First-principles data

According to LDA on r2SCAN+rVV10 geometries, a free-standing (111) film of 5 cation layers cut from polar orthorhombic (Pca21) HfO2 (polar axis c, with 6 H2O taken up on each face per 45 Å² cell) (remark: not checked against measurements) has an energy of the crystal that it was cut from relative to the bulk monoclinic (P21/c) phase of 48.6 meV per cation.
According to r2SCAN+rVV10 on rescaled r2SCAN geometries, C migration by the interstitial mechanism in Ni2Al3 (P-3m1) (remark: not checked against measurements) has a migration barrier for diffusion in three dimensions (without zero-point energy) of 0.93 eV and a migration barrier for diffusion in three dimensions (with zero-point energy from r2SCAN) of 0.89 eV.
According to optB88-vdW//rev-vdW-DF2, the reaction CH2C(O)CHCCH* → CH2C(O)CHCC* + H* on Sc/Si-terminated ScSi(010) (axes c < a < b) (remark: not checked against measurements) has a reaction energy (each species adsorbed separately) of 0.14 eV.
At the DFT (LDA) level, HfO2:Cd (Pca2₁, 3.12% cation-site substitution, 1.56% of O sites vacant for charge balance) (0 GPa, Hf31CdO63 quasirandom supercell, single configuration, single domain, 1-axis on the long axis, 3-axis on the polarization vector as defined from cubic fluorite) (remark: not checked against measurements) shows an elastic constant C44 of 89 GPa, an elastic constant C55 of 93 GPa and an elastic constant C66 of 131 GPa.
At the DFT-PBEsol level, a single Mo adatom on Rh(1 ML, pseudomorphic)/Ru(0001) (remark: the same calculation in r2SCAN+rVV10 missed its lab check on metal adatoms; the added element's arrangement is assumed) shows an adsorption energy from the free atom (negative if bound) of -5.494 eV.
According to DFT-r2SCAN, N in an interstitial position in beta-molybdenum disilicide (#180) (remark: may be far off, from a poor partition) has a Bader charge of the N atom (defect charge -1) of -2.35 e.
At the LAK on r2SCAN geometries level, an O atom (neighbours Ga at 1.80 Å (which has 4 O), In at 2.12 Å (6 O), In at 2.16 Å (5 O); 5.28 Å from the defect) at an O vacancy holding one H (charge 0; as H on metal; the missing O was bonded to 2 In and 2 Ga; nearest metals Ga at 2.0 Å, In at 2.3 Å, Ga at 2.4 Å, In at 2.4 Å and Ga at 3.4 Å) in non-crystalline In-Ga oxide of metal composition In:Ga = 3:1 (remark: not checked against measurements; a learned potential made the glass; it may ionize in a larger cell; this form is never the stable one in HSE06) shows an isotropic ¹⁷O hyperfine coupling of -57.7 MHz, a principal ¹⁷O hyperfine value (smallest in size) of -47.9 MHz, a principal ¹⁷O hyperfine value (middle in size) of -48.0 MHz and a principal ¹⁷O hyperfine value (largest in size) of -77.1 MHz.
At the ωB97M(2)//PBE0-D3(BJ) level, the gas-phase reaction AlBr3(NH2Me) → AlBr3 + MeNH2 (remark: this method missed its lab check) shows a bond dissociation enthalpy at 298 K of 170.6 kJ/mol.
According to HSE06-D3(BJ)//r2SCAN+rVV10, the reaction H2(g) → H* + H* (dissociative adsorption) at the two atoms of one dimer (bare As and bare As) on clean GaAs(001)-β2(2×4) (topmost dimer, cell area 2.55 nm²) (remark: r2SCAN+rVV10 missed its lab check on barriers) has an activation barrier (from the adsorbed state) of 2.66 eV, a transition-state energy (relative to the separated reactants) of 2.54 eV, a reverse barrier of 1.55 eV and an overall barrier (largest rise from any state to a later one) of 2.66 eV.
According to DFT-r2SCAN, an O atom (bonded to 2 In and 2 Zn; 3.49 Å from the defect) at an O vacancy holding one H (charge +1; as H on metal; the missing O was bonded to 3 In and 1 Zn; nearest metals In at 2.1 Å, In at 2.2 Å, Zn at 2.4 Å, In at 2.8 Å and In at 3.4 Å) in amorphous indium gallium zinc oxide with an atomic ratio of In:Ga:Zn = 10:1:1 (remark: not checked against measurements; a learned potential made the glass; without the cell's charged background, about 0.2 eV higher per unit of positive charge; with the core hole its sign may differ) has an initial-state O 1s binding-energy shift (relative to its element's mean in the defect-free film) of -0.14 eV and an initial-state O 1s binding-energy shift (relative to the same atom without the defect) of -0.13 eV.
According to ωB97M-V//ωB97X-D3(BJ), gaseous HfCl2(NH3) (name: amminedichlorohafnium) (remark: spin-contaminated) has a change in the cation's energy on relaxing from the neutral's geometry of -0.58 eV and a change in the anion's energy on relaxing from the neutral's geometry of -0.06 eV.
According to LAK + Boltzmann transport with a constant mean free path, AlLa (#63) (r²SCAN geometry, cell setting with c < b < a) (remark: not checked against measurements) has a transverse orbital magnetoresistance Δρ/ρ (averaged over three axes, with field times mean free path at 100 T nm) of 5.7 %, a transverse orbital magnetoresistance Δρ/ρ (averaged over three axes, with field times mean free path at 1000 T nm) of 130 %, a longitudinal orbital magnetoresistance Δρ/ρ (averaged over three axes, with field times mean free path at 100 T nm) of 1.9 % and a longitudinal orbital magnetoresistance Δρ/ρ (averaged over three axes, with field times mean free path at 1000 T nm) of 24 %.
At the harmonic transition-state theory on r2SCAN+rVV10//rev-vdW-DF2 level, the reaction Ti(CH3CH(CH3)O)4(NH3)* → Ti(CH3CH(CH3)O)3(NH3)* + CH3CH(CH3)O* on N/Ti-terminated TiN(100) (remark: the same calculation in rev-vdW-DF2 missed its lab check on barriers) shows a log10 of the forward rate constant in s⁻¹ (200 °C) of 0.5, a log10 of the forward rate constant in s⁻¹ (300 °C) of 2.6 and a log10 of the forward rate constant in s⁻¹ (400 °C) of 4.1.
According to r2SCAN+rVV10//rev-vdW-DF2, the reaction MoCp(NH)* → Mo(NH)* + (Cp)* on Mo/N-terminated β-Mo2N(001) (remark: the same calculation in rev-vdW-DF2 missed its lab check; the saddle has no imaginary mode on a rigid slab; close to its periodic image, so may depend on the cell's size; a much lower path may exist; DFT didn't follow the whole path) has an activation barrier from the adsorbed reactant of 1.92 eV.
According to transition-state theory on ωB97M(2)//PBE0-D3(BJ), the gas-phase reaction GaH2(NiPr2) → GaH + HNiPr2 (remark: not checked against measurements) has a log10 of the high-pressure rate constant in s⁻¹ (200 °C) of -13.9, a log10 of the high-pressure rate constant in s⁻¹ (300 °C) of -9.1 and a log10 of the high-pressure rate constant in s⁻¹ (400 °C) of -5.7.
According to rev-vdW-DF2 on r2SCAN+rVV10 geometries, the reaction Si-O + HCl → Si-Cl + H-O of one molecule with one Si-O bond in fluorosilicate glass (SiOF) with 7 atomic percent fluorine (model composition Si36F8O68) (at the bond with the most stable TS found) (remark: barely checked against measurements; the glass is a bond-switching model; probably about 0.2 eV too low, to judge by coupled cluster on molecules) has an activation barrier (from the molecule's lowest state beside the bond) of 1.26 eV.
According to ωB97X-D3(BJ), gaseous iPrCpH⁺ (doublet, cation of: 1-isopropylcyclopentadiene) has a least positive Hirshfeld charge on one CH3 group of 0.08 e, a most positive Hirshfeld charge on one CH3 group of 0.10 e, a least positive Hirshfeld charge on one CH group of 0.05 e, a most positive Hirshfeld charge on one CH group of 0.20 e, a Hirshfeld charge on the C atom that bears no H of 0.13 e and a Hirshfeld charge on the CH2 group of 0.17 e.
According to r2SCAN+rVV10, the reaction MoCl5 → MoCl4* + Cl* at a full inhibitor layer of aniline (bound by aniline → C6H6N* + ½ H2; 3.4 per nm²), less one molecule per cell, on bare WC(0001), ending in W (cell footprint 0.88 nm²) (remark: not checked against measurements; from a constrained structure, not a true saddle; the true top may be higher) has a transition-state energy (relative to the separated reactants) of -3.58 eV and an activation barrier (from the adsorbed state) of 0.53 eV.
According to optB88-vdW//rev-vdW-DF2, CH3CHCH2 on Al-terminated Al3Ti(110) (remark: the same calculation in rev-vdW-DF2 missed its lab check) has an adsorption energy (negative if bound) of -0.45 eV and a formation energy (against CH4(g) and H2(g)) of 2.35 eV.
According to r2SCAN+rVV10, CH3COOH adsorbed on bare Al(111) (molecular adsorbate, areal density 0.91 nm⁻²) has a shortest bond from adsorbate C to surface Al of 2.10 Å, a shortest bond from adsorbate O to surface Al of 1.80 Å, a largest change in C-O bond length on adsorption of 0.236 Å, a largest change in C-H bond length on adsorption of 0.007 Å and a largest change in C-C bond length on adsorption of 0.007 Å.
At the ωB97M(2)//PBE0-D3(BJ) level, the gas-phase reaction Hf(OMe)3(OEt) → Hf(OH)(OMe)3 + C2H4 (remark: not checked against measurements) shows a reaction enthalpy at 298 K of 64.2 kJ/mol.
According to r2SCAN+rVV10, the etch step (*Si)2(*SiH)SiH + HCl(g) → (*Si)2SiHCl + *SiH2 (HCl breaking the Si-Si dimer bond) on dimer-reconstructed Si(100)-(2×1) surface with each dimer atom capped by one H (simulation cell with a 1.18 nm² cross-section parallel to the surface) has a Si-Cl distance at the transition state (a bond that the reaction forms) of 3.15 Å, a Si-H distance at the transition state (a bond that the reaction forms) of 1.71 Å, a Cl-H distance at the transition state (a bond that the reaction breaks) of 1.93 Å, a Si-Si distance at the transition state (a bond that the reaction breaks) of 2.90 Å and a lower bound on the transition state's imaginary frequency of 599 cm-1.
At the optB88-vdW//rev-vdW-DF2 level, CCCC* dissociation into CCC* and C* on the Si-terminated NiSi2(111) surface (remark: the same calculation in rev-vdW-DF2 missed its lab check; the surface itself rearranges; a much lower path may exist) shows an activation barrier from the adsorbed reactant of 2.18 eV.
According to HSE06 on r2SCAN geometries, an In atom (bonded to 5 O; 3.44 Å from the defect) at interstitial H (charge -1; as H on metal; nearest metals In at 1.9 Å, In at 1.9 Å, Zn at 3.0 Å, Ga at 3.3 Å and In at 3.4 Å) in amorphous In-Ga-Zn oxide (In:Ga:Zn = 2:2:1) (remark: such values missed their lab check, which had only other elements; a learned potential made the glass; usually not the lowest form at this charge) has a quadrupole coupling C_Q of ¹¹⁵In of -140 MHz.